First-principles data

Task: estimate the vdW-DF2 result for HfPt2S2Se4 (space group P3m1) (at 1.5 gigapascals).
Answer: calculated smallest direct gap 0.897 eV

Q: What does EAM (force field) give for PtNiAl2 (space group Fm-3m)?
A: The mean atomic volume is 13.8 Å^3/atom.